Within HSE06 ΔSCF on r2SCAN geometries, a Zn atom (neighbours O at 1.97, 2.05 and 2.18 Å; H at 1.72 and 1.77 Å; nearest metal Zn at 2.69 Å; 1.7 Å from the defect) at an O vacancy holding two H (charge 0; as two H on metals; the missing O was bonded to 1 Ga and 3 Zn; nearest metals Zn at 1.7 Å, Zn at 1.9 Å, Zn at 2.5 Å, Ga at 3.1 Å and In at 3.4 Å) in amorphous InGaZnO4 (a-InGaZnO4) (remark: not checked against measurements; a learned potential made the glass) is found to have a core-level Zn 2p binding-energy shift (relative to its element's mean in the defect-free film) of 0.11 eV.